Calculated properties

With r²SCAN with spin–orbit coupling, we obtain for n-type carriers in Au2B2SeS3 in C2 a Seebeck coefficient at 900 K (doping 1e+18 per cm³) of -559 μV/K, a Seebeck coefficient at 900 K (doping 1e+19 per cm³) of -367 μV/K, a Seebeck coefficient at 900 K (doping 1e+20 per cm³) of -219 μV/K and a Seebeck coefficient at 900 K (doping 1e+21 per cm³) of -137 μV/K.
With HSE06 with spin–orbit coupling, we obtain for CuPt-ordered GaAlAs2 a undoped Seebeck coefficient (a, 900 K) of -529 μV/K and a undoped Seebeck coefficient (c, 900 K) of -412 μV/K.
Calculations on CrVF6 in R-3 (at 600 K) with r²SCAN+U yield a lattice thermal conductivity (a) of 5.4 W/(m K), a lattice thermal conductivity (b) of 5.4 W/(m K) and a lattice thermal conductivity (c) of 8.0 W/(m K).
With r²SCAN+U, we obtain for copper cobaltite in Imma a mean phonon frequency (Cu) of 265 cm-1, a mean phonon frequency (Co) of 283 cm-1 and a mean phonon frequency (O) of 489 cm-1.
With DFT (r2SCAN), we obtain for MgZn2O3 in Cc a strongest infrared line of 410 cm-1, a strongest infrared line's intensity of 701 km/mol, a total infrared intensity of 2976 km/mol and a highest polar longitudinal frequency of 637 cm-1.
With r²SCAN and r²SCAN+rVV10, we obtain for Ge3Sb2O9 in P63/m an electronic permittivity of 3.55, an ionic permittivity of 4.76, a refractive index of 1.88, a birefringence of 0.067, a reflectance below the gap of 0.094 and an electronic polarisability of 22.6 Å³ per formula unit.
With PBEsol+U, we obtain for monoclinic copper(II) fluoride a strongest infrared line of 475 cm-1, a strongest infrared line's intensity of 230 km/mol, a total infrared intensity of 665 km/mol and a highest polar longitudinal frequency of 584 cm-1.
With r²SCAN+U and HSE06, we obtain for YFe(AsO4)2 in I-4m2 an electronic permittivity of 3.99, an ionic permittivity of 24.4, a refractive index of 2.00, a birefringence of 0.202, a reflectance below the gap of 0.111 and an electronic polarisability of 17.2 Å³ per formula unit.